Simulation summary

bare amorphous Al2O3, surface Al atom (bonded to 3 O, and to Cl of the adsorbate; 0.1 Å below the adsorbate-free surface's top heavy atom) beside intact adsorbed TiCl4, coverage 0.90 per nm² by r2SCAN ΔSCF on r2SCAN+rVV10 geometries (remark: its lab check passed, but had no case like this; one small patch, and a learned potential made the glass; at best metastable, as a reacted form is lower) => aluminum 2p3/2 core-electron binding energy shift (ΔCEBE) from the same level in the substrate 0.04 eV, initial-state term of ΔEB(Al 2p3/2) relative to the substrate line -0.02 eV, final-state (screening) contribution to the Al 2p3/2 binding energy shift from the substrate line 0.06 eV
AlN(0001), with three F for every four top Al atoms, surface Al atom (bonded to 3 N and F; 1.8 Å below the adsorbate-free surface's top heavy atom; one of 2 alike) beside reacted HBr (split into Br (on Al) and H (on F)), coverage 1.00 per nm² by HSE06 ΔSCF on r2SCAN+rVV10 geometries (remark: its lab check passed, but had no case like this; the slab has an unscreened polarization field; the slab's own field lowers the top's lines by roughly 0.55 eV against the substrate's; other products may be lower) => aluminum 2p3/2 core-electron binding energy shift (ΔCEBE) from the same level in the substrate 0.99 eV